Compound; Space group; System; Functional; Result
α-PbO2-type germanium dioxide; -; Ni_Ge, 1 in every 8 substituted; r2SCAN; "lattice constant a 4.296 Å; lattice constant b 5.311 Å; lattice constant c 4.768 Å; mean distance from the doped site to its 6 nearest neighbours 1.878 Å; change in volume per atom -0.676 %"
AuC2InTi4; P-6m2, #187; (11-20) surface, d_slab = 6.1 Å; r2SCAN; theoretical band gap 0.0 eV
Nb3Ru; Fm-3m; Mo substituting for Nb (next to 8 Nb), 1 in 24; PET-OMat-S (machine-learned potential); substitution energy -0.1 eV
MoN3Ta2; Pmc2_1, #26; -; PBEsol; energy of formation -1.0 eV/atom